First-principles data

| compound | symmetry | experiment | functional | remark | result |
|---|---|---|---|---|---|
| K2 O4 Pu1 | I4/mmm | - | r2SCAN | - | atomic volume 17.3 Å^3/atom |
| Bi1 Fe1 O9 Se3 | P2_12_12_1 | - | HSE06 | - | calculated E_gap 3.58 eV |
| H1 Ho1 O5 S1 | P2_1/c | - | HSE06 | 4f levels left out | calculated smallest direct gap 7.69 eV |
| Ta2 Ti1 W3 | P4/mmm | - | r2SCAN | - | formation enthalpy -0.01 eV atom⁻¹ |
| Sb3 Si1 Ti5 | P6_3/mcm | - | r2SCAN | - | number of 3d electrons per titanium atom in filled states 3.1; centroid of the occupied Ti 3d PDOS (E_F = 0) -2.00 eV; number of 3p electrons per silicon atom in filled states 3.0; centroid of the occupied Si 3p PDOS (E_F = 0) -3.74 eV; number of 5s electrons per antimony atom in filled states 1.5; centroid of the occupied Sb 5s PDOS (E_F = 0) -10.69 eV |
| Cu2NiO2 | C2/c | - | r2SCAN+U | - | atomic volume 12.5 Å^3/atom |
| Sr4BiSbO | I4mm | - | r2SCAN+rVV10 | - | energy offset between the first and second valence bands 0.00 eV |
| Fr2 O8 P2 Zr1 | P-3m1 | - | r2SCAN | - | atomic volume 19.3 Å^3/atom |
| As1 Ba2 Ca1 O6 | Fm-3m | - | r2SCAN | - | average Bader charge of Ba 1.58 e; average Bader charge of Ca 1.57 e; average Bader charge of As 2.88 e; average Bader charge of O -1.27 e |
| Li7MoO6 | P1 | - | r2SCAN+U | - | μ_0M_s 0.092 T |
| Cu1 O7 P2 Zn1 | C2 | - | HSE06 | - | calculated smallest direct gap 4.06 eV |
| Mo1 Si2 Ti2 | P4/mbm | - | r2SCAN | - | Fermi-level DOS projected onto Ti 3d orbitals (per eV per Ti atom) 0.45; Fermi-level DOS projected onto Mo 4d orbitals (per eV per Mo atom) 0.49; Fermi-level DOS projected onto Si 3p orbitals (per eV per Si atom) 0.073 |
| Cs2 Np2 S6 U1 | C2/m | - | HSE06 | - | calculated smallest direct gap 1.73 eV |
| Gd1 La3 O14 Zr4 | R-3m | - | r2SCAN | - | calculated E_gap 4.26 eV |
| K3Sm(BO3)2 | Pnma | - | r2SCAN | - | electron effective mass for density of states calculations 0.56 m_0; effective density of states in the conduction band at 300 K 1.1e+19 per cm³; energy offset of the second conduction band from the first 0.90 eV; hole eff. mass 4.5 m_0; hole density-of-states effective mass 7.4 m_0; N_v at 300 K 5.1e+20 per cm³ |
| RbAg2PS4 | I-42m | - | r2SCAN+rVV10 | - | principal component of the electric field gradient at the rubidium site 0.47 ×10²¹ V/m²; η of the EFG at Rb 0.00; magnitude of C_Q(Rb) 1.53 MHz; highest zero-field quadrupole resonance frequency of the Rb nuclei 0.763 MHz; principal component of the electric field gradient at the silver site 8.31 ×10²¹ V/m²; η of the EFG at Ag 0.00 |
| La2Rh2H5 | Imma | - | r2SCAN | - | ρλ product along the least favorable axis 13.1 ×10⁻¹⁶ Ω m² |
| Ca1 La4 Te5 | I4/mmm | - | r2SCAN+rVV10 | - | Re(ε) at 633 nm 1.3; imaginary part of the dielectric constant at a wavelength of 633 nm 3.4 |
| K2Fe4Cm2O11 | Cmmm | - | r2SCAN+U | - | number of 3p electrons per potassium atom in filled states 5.9; centroid of the occupied K 3p PDOS (E_F = 0) -12.27 eV; number of 3d electrons per iron atom in filled states 5.7; centroid of the occupied Fe 3d PDOS (E_F = 0) -6.05 eV; occupation number n_6d per Cm atom 1.2; band center ε_6d − E_F of occupied Cm states -3.59 eV |
| Mn1 Ru3 Sc2 | P6_3/mmc | - | r2SCAN | - | number of 3d electrons per scandium atom in filled states 1.8; centroid of the occupied Sc 3d PDOS (E_F = 0) -2.08 eV; number of 3d electrons per manganese atom in filled states 5.6; centroid of the occupied Mn 3d PDOS (E_F = 0) -2.78 eV; number of 4d electrons per ruthenium atom in filled states 7.4; centroid of the occupied Ru 4d PDOS (E_F = 0) -2.76 eV |
| F6 Hg3 Pa1 Se2 | C2/m | - | HSE06 | - | size of the largest magnetic moment inside any mercury atomic sphere 0.23 μ_B; size of the largest magnetic moment inside any selenium atomic sphere 0.15 μ_B |
| Li2O2 | R3m | Li2O2 (P63/mmc): formation enthalpy -151.2 kcal/mol (298 K) | r2SCAN | - | formation enthalpy -1.45 eV atom⁻¹ |
| Cs2Ac2NpSe6 | C2/m | - | r2SCAN+rVV10 | - | calculated E_gap 1.41 eV |
| Ru9 V2 W1 | R3m | - | r2SCAN | - | reflectance at 450 nm 69 %; reflectance at 550 nm 67 %; reflectance at 633 nm 67 %; reflectance at 650 nm 67 % |
| Ag2AlGeSe4 | I-4 | - | r2SCAN+rVV10 | - | average Bader charge of Ag 0.34 e; average Bader charge of Al 2.21 e; average Bader charge of Ge 0.83 e; average Bader charge of Se -0.93 e |
| Eu1 Sn1 Zn1 | Pnma | - | r2SCAN | - | μ_0M_s 1.10 T; spin polarization at E_F 68 % |
| MgTiF6 | Fm-3m | - | r2SCAN | - | shear elastic modulus 44.4 GPa; Young's modulus of elasticity 114 GPa; ν 0.28; D_calc 2.72 g/cm³; B 85.8 GPa; elastic anisotropy (universal index) 2.4 |
| Pd7 Sb2 Sc1 | I4/mmm | - | r2SCAN | - | calculated SOC-corrected band gap 0.00 eV |
| MoCrGa | I4mm | - | r2SCAN | - | L* (CIELAB colour) 79; a* 0.00; CIELAB b* 3; C* (CIELAB color) 3 |
| As2 Cs1 O8 Ru1 | P-3 | - | r2SCAN | - | formation enthalpy -1.35 eV atom⁻¹ |
| SrP4 | P21/c | - | r2SCAN+rVV10 | - | hole effective mass at 19 degrees from the crystallographic a direction 0.34 m_0; hole effective mass at 19° from the c* axis 0.53 m_0; m_h* along b 0.85 m_0 |
| K2 Nb3 O12 Pu1 | R-3m | - | HSE06 | - | calculated smallest direct gap 2.48 eV |